Simulation summary

Within a learned potential, in random cells that it relaxed and DFT didn't, VCo2Si [Fm-3m, cubic] is found to have an ordering energy by a learned potential of 100 meV per atom.